* L12 Ni3Ge in Pm-3m: DFT-PBEsol total magnetic moment per atom 0.00 μB per atom
* Fe$_{7}$Ti$_{3}$O$_{15}$ in Cc: r2SCAN+U with independent particles and r2SCAN+U's gap, where absorption reaches 1 per μm absorption onset (α = 1 μm⁻¹) 1.12 eV
* Mg2GeSiN4 in Pc, temperature: 300: derived from AMSET without the carriers' screening of phonons (r2SCAN's bands fitted to HSE06's, with spin-orbit coupling), and from the phonons' Boltzmann equation (r2SCAN) ZT_max (n-type, T = 600 K, κ$_{ph}$ scaled from 300 K) 0.0066
* La$_{3}$YO$_{6}$ in R-3, (0001) facet: DFT-r2SCAN E$_{surf}$ 1.04 J/m²
* Sb$_{2}$TeS$_{2}$ in C2/m: perturbation theory (r2SCAN) AMSET input high-frequency relative permittivity 11.2
* Ag$_{2}$BeSiS$_{4}$ in I-4, gap: G0W0, wavelength: 248, thickness: 500: r2SCAN+rVV10 with independent particles and G0W0's gap, at long wavelengths index of refraction n(λ → ∞) at the independent-particle level 2.37, long-wavelength birefringence in the independent-particle approximation 0.079
* NaAlSi$_{2}$N$_{4}$ in I-4: Meep, on r2SCAN with the gap of HSE06 wire-grid polarisation extinction ratio for 193 nm light 11.2 dB, wire-grid transmission for the passed polarisation at 193 nm 46 %
* AuAsO4 in C2/c: r2SCAN+rVV10 formation energy -0.81 eV per atom
* kesterite copper zinc germanium sulfide in I-4: r2SCAN's bands fitted to HSE06's (with spin-orbit coupling) bandgap of the input band structure (HSE06 with SOC) 1.95 eV
* UIr$_{2}$Ge$_{2}$ in P4/nmm: DFT-r2SCAN largest site-resolved magnetic moment 2.34 μB, J$_{s}$ 0.00 T, absolute DOS spin polarization at E$_{F}$ 0.00 %, min(E$_{non}$-FM) − E$_{FM}$ -125 meV per magnetic atom
* Sr$_{3}$Al$_{2}$As$_{4}$ in C2/c: DFT-HSE06 lattice thermal conductivity κ$_{a}$ at 300 K (Boltzmann transport, HSE06 hybrid functional) 1.75 W/mK, HSE06-BTE κ$_{l}$ ∥ b at 300 K 1.83 W/mK, lattice part of the thermal conductivity parallel to c at 300 K (Boltzmann transport theory, HSE06 hybrid DFT) 1.48 W/mK, thermal-conductivity-weighted median phonon mean free path at 300 K from HSE06 BTE calculations 31.1 nm, direction-averaged LTC in the isotopically pure limit at 300 K (phonon BTE at the HSE06 level) 1.69 W/mK, four-phonon scattering fraction for heat-carrying phonons at 300 K (BTE, HSE06) 11.1 %
* Li$_{2}$TiAs$_{2}$ in P-3m1: r2SCAN+rVV10 K$_{0}$ 63 GPa